rev-vdW-DF2 predicts that AlHBr2_ads on tungsten (110) (remark: this method missed its lab check on binding energies; some starts fell apart, so it may be short-lived) has an adsorption Gibbs free energy ΔG_ads(T, p) at T = 200 °C and p = 10 Pa, harmonic approximation of -1.66 eV, an adsorption Gibbs free energy ΔG_ads(T, p) at T = 300 °C and p = 10 Pa, harmonic approximation of -1.40 eV and an adsorption Gibbs free energy ΔG_ads(T, p) at T = 400 °C and p = 10 Pa, harmonic approximation of -1.14 eV.
r²SCAN+rVV10//rev-vdW-DF2 predicts that ScCp2Cl adsorbed on Sc/Si-terminated ScSi(010) (axes c < a < b) (remark: the same calculation in rev-vdW-DF2 missed its lab check on binding energies) has an adsorption Gibbs free energy ΔG_ads(T, p) at T = 200 °C and p = 10 Pa, harmonic approximation of -1.15 eV, an adsorption Gibbs free energy ΔG_ads(T, p) at T = 300 °C and p = 10 Pa, harmonic approximation of -0.86 eV and an adsorption Gibbs free energy ΔG_ads(T, p) at T = 400 °C and p = 10 Pa, harmonic approximation of -0.57 eV.
r²SCAN+rVV10//rev-vdW-DF2 predicts that Al(C2H5)2(acac) adsorbed on Al/Co-terminated CoAl(110) (acac: acetylacetonate) (remark: the same calculation in rev-vdW-DF2 missed its lab check on binding energies; the program warned about an electronic state; the slab's lower magnetic state isn't used) has an adsorption Gibbs free energy ΔG_ads(T, p) at T = 200 °C and p = 10 Pa, harmonic approximation of -0.59 eV, an adsorption Gibbs free energy ΔG_ads(T, p) at T = 300 °C and p = 10 Pa, harmonic approximation of -0.23 eV and an adsorption Gibbs free energy ΔG_ads(T, p) at T = 400 °C and p = 10 Pa, harmonic approximation of 0.11 eV.
optB88-vdW//rev-vdW-DF2 predicts that molecularly adsorbed H(acac) on Co(0001) (Hacac: acetylacetone (enol)) (remark: the same calculation in rev-vdW-DF2 missed its lab check on binding energies) has an adsorption Gibbs free energy ΔG_ads(T, p) at T = 200 °C and p = 10 Pa, harmonic approximation of 0.33 eV, an adsorption Gibbs free energy ΔG_ads(T, p) at T = 300 °C and p = 10 Pa, harmonic approximation of 0.63 eV and an adsorption Gibbs free energy ΔG_ads(T, p) at T = 400 °C and p = 10 Pa, harmonic approximation of 0.93 eV.
optB88-vdW//rev-vdW-DF2 gives CH3CH2CH2CH3 adsorbed on Pt(111) (remark: the same calculation in rev-vdW-DF2 missed its lab check on binding energies) an adsorption Gibbs free energy ΔG_ads(T, p) at T = 200 °C and p = 10 Pa, harmonic approximation of 0.45 eV, an adsorption Gibbs free energy ΔG_ads(T, p) at T = 300 °C and p = 10 Pa, harmonic approximation of 0.68 eV and an adsorption Gibbs free energy ΔG_ads(T, p) at T = 400 °C and p = 10 Pa, harmonic approximation of 0.91 eV.
rev-vdW-DF2 predicts that SiI3N(CH3)2 adsorbed on C54-TiSi2(111) with Si termination (remark: this method missed its lab check on binding energies) has an adsorption Gibbs free energy ΔG_ads(T, p) at T = 200 °C and p = 10 Pa, harmonic approximation of 0.56 eV, an adsorption Gibbs free energy ΔG_ads(T, p) at T = 300 °C and p = 10 Pa, harmonic approximation of 0.85 eV and an adsorption Gibbs free energy ΔG_ads(T, p) at T = 400 °C and p = 10 Pa, harmonic approximation of 1.14 eV.
r²SCAN+rVV10//rev-vdW-DF2 predicts that Al(CH3CH(CH2)CH3)2F adsorbed on Al-terminated Al3Ta(110) (remark: the same calculation in rev-vdW-DF2 missed its lab check on binding energies) has an adsorption Gibbs free energy ΔG_ads(T, p) at T = 200 °C and p = 10 Pa, harmonic approximation of -0.67 eV, an adsorption Gibbs free energy ΔG_ads(T, p) at T = 300 °C and p = 10 Pa, harmonic approximation of -0.36 eV and an adsorption Gibbs free energy ΔG_ads(T, p) at T = 400 °C and p = 10 Pa, harmonic approximation of -0.05 eV.
r²SCAN+rVV10//rev-vdW-DF2 gives Al(iPr-amd)(C2H5)2 adsorbed on Al/Ni-terminated NiAl(110) (iPr-amd: N,N'-diisopropylacetamidinate) (remark: the same calculation in rev-vdW-DF2 missed its lab check on binding energies) an adsorption Gibbs free energy ΔG_ads(T, p) at T = 200 °C and p = 10 Pa, harmonic approximation of 0.47 eV, an adsorption Gibbs free energy ΔG_ads(T, p) at T = 300 °C and p = 10 Pa, harmonic approximation of 0.77 eV and an adsorption Gibbs free energy ΔG_ads(T, p) at T = 400 °C and p = 10 Pa, harmonic approximation of 1.06 eV.
optB88-vdW//rev-vdW-DF2 predicts that CO2(ads) on RhAl(110) with Al/Rh termination (remark: the same calculation in rev-vdW-DF2 missed its lab check on binding energies) has an adsorption Gibbs free energy ΔG_ads(T, p) at T = 200 °C and p = 10 Pa, harmonic approximation of 0.61 eV, an adsorption Gibbs free energy ΔG_ads(T, p) at T = 300 °C and p = 10 Pa, harmonic approximation of 0.86 eV and an adsorption Gibbs free energy ΔG_ads(T, p) at T = 400 °C and p = 10 Pa, harmonic approximation of 1.10 eV.
r²SCAN+rVV10//rev-vdW-DF2 predicts that HCHO_ads on molybdenum (321) (remark: the same calculation in rev-vdW-DF2 missed its lab check on binding energies) has an adsorption Gibbs free energy ΔG_ads(T, p) at T = 200 °C and p = 10 Pa, harmonic approximation of -1.57 eV, an adsorption Gibbs free energy ΔG_ads(T, p) at T = 300 °C and p = 10 Pa, harmonic approximation of -1.31 eV and an adsorption Gibbs free energy ΔG_ads(T, p) at T = 400 °C and p = 10 Pa, harmonic approximation of -1.05 eV.
optB88-vdW//rev-vdW-DF2 gives AlH(CH3)F adsorbed on Al-terminated γ-TiAl(110) (remark: the same calculation in rev-vdW-DF2 missed its lab check on binding energies) an adsorption Gibbs free energy ΔG_ads(T, p) at T = 200 °C and p = 10 Pa, harmonic approximation of -0.49 eV, an adsorption Gibbs free energy ΔG_ads(T, p) at T = 300 °C and p = 10 Pa, harmonic approximation of -0.22 eV and an adsorption Gibbs free energy ΔG_ads(T, p) at T = 400 °C and p = 10 Pa, harmonic approximation of 0.04 eV.
RPBE//rev-vdW-DF2 predicts that SiH2F2 on Ni-terminated δ-Ni2Si(100), axes b < a < c (remark: the same calculation in rev-vdW-DF2 missed its lab check on binding energies) has an adsorption Gibbs free energy ΔG_ads(T, p) at T = 200 °C and p = 10 Pa, harmonic approximation of 0.07 eV, an adsorption Gibbs free energy ΔG_ads(T, p) at T = 300 °C and p = 10 Pa, harmonic approximation of 0.33 eV and an adsorption Gibbs free energy ΔG_ads(T, p) at T = 400 °C and p = 10 Pa, harmonic approximation of 0.57 eV.
RPBE//rev-vdW-DF2 gives SiCl2 on Si-terminated MnP-type RhSi(011), axes b < a < c (remark: the same calculation in rev-vdW-DF2 missed its lab check on binding energies) an adsorption Gibbs free energy ΔG_ads(T, p) at T = 200 °C and p = 10 Pa, harmonic approximation of -0.58 eV, an adsorption Gibbs free energy ΔG_ads(T, p) at T = 300 °C and p = 10 Pa, harmonic approximation of -0.32 eV and an adsorption Gibbs free energy ΔG_ads(T, p) at T = 400 °C and p = 10 Pa, harmonic approximation of -0.07 eV.
rev-vdW-DF2 gives SiHI3 adsorbate on Mo5Si3(110), Si-terminated (remark: this method missed its lab check on binding energies) an adsorption Gibbs free energy ΔG_ads(T, p) at T = 200 °C and p = 10 Pa, harmonic approximation of 0.46 eV, an adsorption Gibbs free energy ΔG_ads(T, p) at T = 300 °C and p = 10 Pa, harmonic approximation of 0.73 eV and an adsorption Gibbs free energy ΔG_ads(T, p) at T = 400 °C and p = 10 Pa, harmonic approximation of 0.99 eV.
r²SCAN+rVV10//rev-vdW-DF2 predicts that SiI4(ads) on NiSi(111) with Ni/Si termination (remark: the same calculation in rev-vdW-DF2 missed its lab check on binding energies; some starts fell apart, so it may be short-lived) has an adsorption Gibbs free energy ΔG_ads(T, p) at T = 200 °C and p = 10 Pa, harmonic approximation of 0.48 eV, an adsorption Gibbs free energy ΔG_ads(T, p) at T = 300 °C and p = 10 Pa, harmonic approximation of 0.74 eV and an adsorption Gibbs free energy ΔG_ads(T, p) at T = 400 °C and p = 10 Pa, harmonic approximation of 1.00 eV.
optB88-vdW//rev-vdW-DF2 gives Si3H8(ads) on Ti5Si3(0001) with Si/Ti termination (remark: the same calculation in rev-vdW-DF2 missed its lab check on binding energies; the program warned about an electronic state) an adsorption Gibbs free energy ΔG_ads(T, p) at T = 200 °C and p = 10 Pa, harmonic approximation of -1.17 eV, an adsorption Gibbs free energy ΔG_ads(T, p) at T = 300 °C and p = 10 Pa, harmonic approximation of -0.89 eV and an adsorption Gibbs free energy ΔG_ads(T, p) at T = 400 °C and p = 10 Pa, harmonic approximation of -0.61 eV.